We ran HSE on PtNaRbF₆ (space group P312) and found that its theoretical band-gap energy is 5.20 eV. When ferroelectric LiTaO3 (space group R3c) (+1.6% biaxial strain in the (10-10) plane) is calculated with GW (G0W0 from PBEsol), the theoretical band-gap energy is 5.44 eV. Measurements on unstrained LiTaO3 (R3c) find a band gap of 4.6 eV. When InBa₂O₃Br (space group P4/nmm) (under biaxial strain of -1% in the (001) plane) is calculated with evGW@r2SCAN, the theoretical band-gap energy is 3.70 eV. We ran BEEF-vdW on ordered Hf₀.₅Ti₀.₅Te₂ (space group P2/m) (at a pressure of 1.5 GPa) and found that its theoretical band-gap energy is 0.00 eV. When CrTe₂ (space group Pa-3) is calculated with LDA, the theoretical band-gap energy is 0.00 eV. When L12 Pd₃Fe (under biaxial strain of +3% in the (110) plane) is calculated with PBEsol+DMFT, the theoretical band-gap energy is 0.00 eV. In the lab, unstrained Pd3Fe (Pm-3m) shows a band gap of 0 eV (a metal, no gap). We ran DSH on Rb3TaSeTe3 (space group R3m) (on the lattice of K3TaSeTe3) and found that its theoretical band-gap energy is 2.78 eV. When Pb₂AgBr₅ (space group C2/c) (at a pressure of 2 GPa) is calculated with PBEsol0+SOC, the theoretical band-gap energy is 3.01 eV.